Calculated properties

Crystal & Symmetry & Case & Method & Remark & Result \\
\hline
Sr2ZnPAs & Cmc21, #36 & - & HSE06 hybrid DFT & - & lattice constant a 4.264 Å; lattice constant b 16.22 Å; lattice constant c 7.621 Å; density 4.367 g/cm³; mean distance to the nearest neighbour 2.732 Å; shortest distance between two atoms 2.484 Å \\
Mg2Cd3Se2Te3 & Imm2, #44 & (010)-oriented surface, t_film = 8.9 Å & r2SCAN meta-GGA & - & surface energy 0.3 J/m2 \\
MnNi3Ga & - & slab model of the (110) surface, slab thickness of about 8 Å, surface indexed in the ordered cell & HSE06 hybrid DFT & - & theoretical band gap 0.0 eV \\
SrNiSi & P4/nmm, #129 & neutral Vac_Ni center, pure-element reservoirs, 24-atom supercell & rMS-RPBEl & doubtful: it includes the strain energy of another functional's geometry & formation energy 1.1 eV \\
NbSnS2Se2 & P-3m1 & Fe substituting for Sn, 1 in 4 & HSE06 hybrid DFT & doubtful: it includes the strain energy of another functional's geometry & substitution energy 0.6 eV \\
VCoSi & R-3m, #166 & (11-20)-oriented surface, t_film = 7.5 Å & GAM & doubtful: it includes the strain energy of another functional's geometry & surface energy 1.8 J/m2 \\
Mg2Ga3AlO8 & R3m, #160 & - & HSE06 hybrid DFT & - & theoretical widest gap near the Fermi level 4.995 eV; theoretical gap between filled and empty levels 4.995 eV \\
zirconium tetrafluoride & P21/c, #14 & (001)-oriented surface, t_film = 3.8 Å & sX-LDA & - & theoretical smallest direct gap 7.136 eV \\